Simulation summary

transition-state theory on HSE06-D3(BJ)//r²SCAN+rVV10 predicts that the reaction O-H* + GaMe3 → O-GaMe2* + CH4 (GaMe3 = trimethylgallium) at a full inhibitor layer of butanethiol (bound by BuSH + OH* → C4H9S* + H2O; 3.3 per nm²), less one molecule per cell, on a-HfO2 with a surface OH coverage of 6.7 per nm² (1.19 nm² supercell, gas pressure 10 Pa) (remark: not checked against measurements; one patch of a glass that a learned potential made; with estimated vibrations) has a log10 of net reaction events per site per second at 150 °C, disregarding competing reactions of -1.3, a log10 of net reaction events per site per second at 250 °C, disregarding competing reactions of -1.4 and a log10 of net reaction events per site per second at 350 °C, disregarding competing reactions of -1.5.
transition-state theory on r²SCAN+rVV10 gives the reaction Si-H* + MoO2Cl2 → Si-(MoO2Cl2·H)* on dimerized Si(100)-(2×1) slab bearing one NH2 per dimer along one side of the row and one H per dimer along the other (1.18 nm² supercell, gas pressure 10 Pa) (remark: this method missed its lab check on sticking probabilities; an approximate top, which may be no true saddle; the product can fall back, so it assumes a further step that takes 1 s) a log10 of net reaction events per site per second at 150 °C, disregarding competing reactions of -0.3, a log10 of net reaction events per site per second at 250 °C, disregarding competing reactions of -2.9, a log10 of net reaction events per site per second at 350 °C, disregarding competing reactions of -4.8 and a log10 of net reaction events per site per second at 450 °C, disregarding competing reactions of -6.2.
transition-state theory on rev-vdW-DF2//r²SCAN+rVV10 gives the reaction Ru(dmpd)* + H2 → RuH(dmpd)* + H* (with that H on an atom that held the fragment) on hydroxylated monoclinic ZrO2(-111), with 4.5 bridging OH per nm², carrying the product of O-H* + Ru(dmpd)2 → O-Ru(dmpd)* + Hdmpd (1.33 nm² supercell, gas pressure 10 Pa) (remark: not checked against measurements; includes a rearrangement of the surface; the precursor's own reaction is doubtful; the product can fall back, so it assumes a further step that takes 1 s) a log10 of net reaction events per site per second at 150 °C, disregarding competing reactions of -9.2, a log10 of net reaction events per site per second at 250 °C, disregarding competing reactions of -9.4, a log10 of net reaction events per site per second at 350 °C, disregarding competing reactions of -9.6 and a log10 of net reaction events per site per second at 450 °C, disregarding competing reactions of -9.7.
transition-state theory on ωB97M-V//r²SCAN+rVV10 gives the reaction MoH(C5H5)2* + H2 → MoH2(C5H5)2* + H* (with that H on an atom that held the fragment, and then MoC10H12 leaves to the gas) on Cp2MoH2-exposed amorphous SiO2 (4.1 OH·nm⁻²) carrying O-MoH(C5H5)2* from reaction with O-H*, with H2 released (1.45 nm² supercell, gas pressure 10 Pa) (remark: not checked against measurements; an approximate top, which may be no true saddle; an upper limit; one patch of a glass that a learned potential made; the precursor's own reaction is doubtful; the slab has a lower form) a log10 of net reaction events per site per second at 150 °C, disregarding competing reactions of -10.7, a log10 of net reaction events per site per second at 250 °C, disregarding competing reactions of -8.0, a log10 of net reaction events per site per second at 350 °C, disregarding competing reactions of -6.1 and a log10 of net reaction events per site per second at 450 °C, disregarding competing reactions of -4.8.
transition-state theory on r²SCAN+rVV10 predicts that the reaction O-H* + Ru(EtCp)2 → O-Ru(EtCp)* + EtCpH (Ru(EtCp)2 = bis(ethylcyclopentadienyl)ruthenium) at a full inhibitor layer of 3-hexyne (bound by hexyne + H* → C6H11*; 2.8 per nm²) on wurtzite CoO(0001) with 5.7 bridging OH per nm² (a model of native cobalt oxide) (1.40 nm² supercell, gas pressure 10 Pa) (remark: not checked against measurements; from a constrained structure, not a true saddle; the final products' energy is unknown; with estimated vibrations) has a log10 of net reaction events per site per second at 150 °C, disregarding competing reactions of -81.2, a log10 of net reaction events per site per second at 250 °C, disregarding competing reactions of -65.9 and a log10 of net reaction events per site per second at 350 °C, disregarding competing reactions of -55.4.
transition-state theory on optB88-vdW//r²SCAN+rVV10 predicts that the reaction CoCp(CO)2 → C7H4CoO2* + H* (by C-H scission; CoCp(CO)2 = dicarbonyl(cyclopentadienyl)cobalt) at a full inhibitor layer of acetic acid (bound by AcOH → C2H3O2* + ½ H2; 7.6 per nm²) on clean Ru(0001) (1.57 nm² supercell, gas pressure 10 Pa) (remark: not checked against measurements; a structure isn't fully relaxed; a surface atom is drawn up, over an unknown barrier; from a constrained structure, not a true saddle; the final products' energy is unknown; the inhibitors move aside, over an unknown barrier; with estimated vibrations) has a log10 of net reaction events per site per second at 150 °C, disregarding competing reactions of -67.2, a log10 of net reaction events per site per second at 250 °C, disregarding competing reactions of -54.7 and a log10 of net reaction events per site per second at 350 °C, disregarding competing reactions of -46.1.
transition-state theory on r²SCAN+rVV10 gives the reaction MoO2Br2 → MoOBr2* + O* at a full inhibitor layer of butanethiol (bound by BuSH → C4H9S* + ½ H2; 5.9 per nm²) on bare Mo(110) (1.54 nm² cell, gas at 10 Pa) (remark: not checked against measurements; from a constrained structure, not a true saddle; the adsorbed precursor is ionized, so this holds only at about one per cell; the inhibitors move aside, over an unknown barrier; the top may be a constrained point on the way into the layer; with estimated vibrations) a log10 of net reaction events per site per second at 250 °C, disregarding competing reactions of -16.0, a log10 of net reaction events per site per second at 400 °C, disregarding competing reactions of -12.6 and a log10 of net reaction events per site per second at 550 °C, disregarding competing reactions of -10.4.
transition-state theory on rev-vdW-DF2//r²SCAN+rVV10 gives the reaction [C2H5O]* + MoCl5 → Cl* + [C2H5O]MoCl4* at a full inhibitor layer of ethanol (bound by EtOH → C2H5O* + ½ H2; 5.4 per nm²), less one molecule per cell, on clean Co(0001) (1.47 nm² supercell, gas pressure 10 Pa) (remark: not checked against measurements; from a constrained structure, not a true saddle; its electronic state is in doubt; the product can fall back, so it assumes a further step that takes 1 s; the reference layer relaxed to a lower form; with estimated vibrations) a log10 of net reaction events per site per second at 250 °C, disregarding competing reactions of 1.3, a log10 of net reaction events per site per second at 400 °C, disregarding competing reactions of 3.6 and a log10 of net reaction events per site per second at 550 °C, disregarding competing reactions of 3.5.
transition-state theory on r²SCAN+rVV10 gives the reaction [C5H4N]* + HfCl4 → Cl* + [C5H4N]HfCl3* at a full inhibitor layer of pyridine (bound by pyridine → C5H4N* + ½ H2; 5.2 per nm²) on bare cubic TaN(100), distorted (1.54 nm² cell, gas at 10 Pa) (remark: not checked against measurements; from a constrained structure, not a true saddle; its electronic state is in doubt; the final products' energy is unknown; the ideal slab's distortion is peculiar to this cell; the reference layer relaxed to a lower form; with estimated vibrations) a log10 of net reaction events per site per second at 150 °C, disregarding competing reactions of -44.7, a log10 of net reaction events per site per second at 250 °C, disregarding competing reactions of -36.4 and a log10 of net reaction events per site per second at 350 °C, disregarding competing reactions of -30.7.
transition-state theory on r²SCAN+rVV10 gives the reaction RuO4 → RuO3* + O* on Cu(100) + ½ ML Cl (4-fold hollow, c(2×2)) (1.01 nm² supercell, gas pressure 10 Pa) (remark: this method missed its lab check on sticking probabilities; a higher saddle may lie on the way; other bonds change too; the product can fall back, so it assumes a further step that takes 1 s; the saddle may be that of another motion; with estimated vibrations) a log10 of net reaction events per site per second at 150 °C, disregarding competing reactions of -6.4, a log10 of net reaction events per site per second at 250 °C, disregarding competing reactions of -7.6, a log10 of net reaction events per site per second at 350 °C, disregarding competing reactions of -8.3 and a log10 of net reaction events per site per second at 450 °C, disregarding competing reactions of -8.9.
transition-state theory on optB88-vdW//r²SCAN+rVV10 predicts that the reaction [C4H9S]* + GaMe3 → Me* + [C4H9S]GaMe2 (GaMe3 = trimethylgallium) at a full inhibitor layer of butanethiol (bound by BuSH → C4H9S* + ½ H2; 5.6 per nm²), less one molecule per cell, on clean (100) surface of TiN (1.78 nm² supercell, gas pressure 10 Pa) (remark: not checked against measurements; from a constrained structure, not a true saddle; in the adsorbed product the ligand only bridges to the surface; the products lie above the transition state; the reference layer relaxed to a lower form; the separated products may be too high; the top may be a constrained point on the way into the layer; with estimated vibrations) has a log10 of net reaction events per site per second at 150 °C, disregarding competing reactions of -14.8, a log10 of net reaction events per site per second at 250 °C, disregarding competing reactions of -10.9 and a log10 of net reaction events per site per second at 350 °C, disregarding competing reactions of -8.2.
transition-state theory on HSE06-D3(BJ)//r²SCAN+rVV10 gives the reaction [C2H3O2]* + MoO2Cl2 → Cl* + [C2H3O2]MoO2Cl* at a full inhibitor layer of acetic acid (bound by AcOH + OH* → C2H3O2* + H2O; 4.1 per nm²), less one molecule per cell, on amorphous MoO3 with 4.1 × 10¹⁴ OH/cm² (model of Mo native oxide) (1.46 nm² supercell, gas pressure 10 Pa) (remark: not checked against measurements; a structure isn't fully relaxed; from a constrained structure, not a true saddle; one patch of a glass that a learned potential made; the product can fall back, so it assumes a further step that takes 1 s; the reference layer relaxed to a lower form; with estimated vibrations) a log10 of net reaction events per site per second at 250 °C, disregarding competing reactions of -4.6, a log10 of net reaction events per site per second at 400 °C, disregarding competing reactions of -6.7 and a log10 of net reaction events per site per second at 550 °C, disregarding competing reactions of -8.1.
transition-state theory on optB88-vdW//r²SCAN+rVV10 gives the reaction Ru(tmm)(CO)3 → Ru(tmm)(CO)2* + CO (Ru(tmm)(CO)3 = tricarbonyl(trimethylenemethane)ruthenium) on adsorbate-free amorphous Al2O3 (1.11 nm² supercell, gas pressure 10 Pa) (remark: r2SCAN+rVV10 missed its lab check on sticking probabilities; one patch of a glass that a learned potential made; the adsorbed molecule has a nearly broken bond) a log10 of net reaction events per site per second at 150 °C, disregarding competing reactions of -0.7, a log10 of net reaction events per site per second at 250 °C, disregarding competing reactions of 1.1, a log10 of net reaction events per site per second at 350 °C, disregarding competing reactions of 1.0 and a log10 of net reaction events per site per second at 450 °C, disregarding competing reactions of 1.0.
transition-state theory on optB88-vdW//r²SCAN+rVV10 predicts that the reaction C4H9S* → C4H8 + SH* at a full inhibitor layer of butanethiol (bound by BuSH → C4H9S* + ½ H2; 6.1 per nm²) on clean W(110) (1.48 nm² periodic slab model) (remark: r2SCAN+rVV10 missed its lab check on layers' densities and losses; the loss may only thin the layer; with estimated vibrations) has a log10 of net reaction events per site per second at 150 °C, disregarding competing reactions of -10.1, a log10 of net reaction events per site per second at 250 °C, disregarding competing reactions of -5.6, a log10 of net reaction events per site per second at 350 °C, disregarding competing reactions of -2.6 and a log10 of net reaction events per site per second at 450 °C, disregarding competing reactions of -0.4.
transition-state theory on r²SCAN+rVV10 gives the reaction Ru(PhEt)* + H2 → RuH(PhEt·H)* on amorphous Si3N4 with 4.3 NH2 and 4.3 NH per nm², carrying the product of Ru(PhEt)(Et-chd) → Ru(PhEt)* + Et-chd (1.16 nm² supercell, gas pressure 10 Pa) (remark: not checked against measurements; a lower path may exist; a spin crossing wasn't calculated; includes a rearrangement of the surface; its edge-sharing tetrahedra may be unusually reactive; one patch of a glass that a learned potential made; the path runs on past a lower product; the precursor's own reaction is doubtful; the product can fall back, so it assumes a further step that takes 1 s; the reference surface relaxed to a lower form; the slab has a lower form; the surface rearranged as it relaxed) a log10 of net reaction events per site per second at 150 °C, disregarding competing reactions of -8.9, a log10 of net reaction events per site per second at 250 °C, disregarding competing reactions of -7.0, a log10 of net reaction events per site per second at 350 °C, disregarding competing reactions of -5.9 and a log10 of net reaction events per site per second at 450 °C, disregarding competing reactions of -5.2.
transition-state theory on rev-vdW-DF2//r²SCAN+rVV10 gives the reaction O-H* + Hf(NMe2)4 → O-Hf(NMe2)3* + HNMe2 (Hf(NMe2)4 = tetrakis(dimethylamido)hafnium) at a full inhibitor layer of pyridine (bound by pyridine → pyridine*; 1.9 per nm²) on model Ru native oxide: disordered RuO2 overlayer on Ru(0001), 3.8 OH per nm² (1.57 nm² supercell, gas pressure 10 Pa) (remark: not checked against measurements; its electronic state is in doubt; one patch of a glass that a learned potential made; the reference layer relaxed to a lower form; with estimated vibrations) a log10 of net reaction events per site per second at 150 °C, disregarding competing reactions of 4.1, a log10 of net reaction events per site per second at 250 °C, disregarding competing reactions of 4.0 and a log10 of net reaction events per site per second at 350 °C, disregarding competing reactions of 3.3.
transition-state theory on ωB97M-V//r²SCAN+rVV10 gives the reaction MoO2Cl2 → MoO2Cl* + Cl* on hydroxylated (0001) surface of hexagonal La2O3 with 10.0 OH groups per nm² (1.20 nm² supercell, gas pressure 10 Pa) (remark: r2SCAN+rVV10 missed its lab check on sticking probabilities; a higher saddle may lie on the way; an unconfirmed saddle; includes a surface proton's move; other bonds change too; the product can fall back, so it assumes a further step that takes 1 s; the product is barely a minimum; the slab has a lower form; the surface has many forms, and lower ones may exist; with estimated vibrations) a log10 of net reaction events per site per second at 150 °C, disregarding competing reactions of -0.7, a log10 of net reaction events per site per second at 250 °C, disregarding competing reactions of -0.5, a log10 of net reaction events per site per second at 350 °C, disregarding competing reactions of -0.4 and a log10 of net reaction events per site per second at 450 °C, disregarding competing reactions of -0.3.
transition-state theory on r²SCAN+rVV10 predicts that the reaction C5H14NSi* → CH3* + C4H11NSi* at a full inhibitor layer of (dimethylamino)trimethylsilane (bound by SiMe3(NMe2) → SiC5H14N* + H*; 2.7 per nm²) on pristine Si–Co–Si trilayer-terminated CoSi2(111) (1.10 nm² periodic slab model) (remark: this method missed its lab check on layers' densities and losses; faster ways of decomposing weren't searched; the products may lie far above their lowest places; with estimated vibrations) has a log10 of net reaction events per site per second at 150 °C, disregarding competing reactions of -16.5, a log10 of net reaction events per site per second at 250 °C, disregarding competing reactions of -10.9, a log10 of net reaction events per site per second at 350 °C, disregarding competing reactions of -7.1 and a log10 of net reaction events per site per second at 450 °C, disregarding competing reactions of -4.3.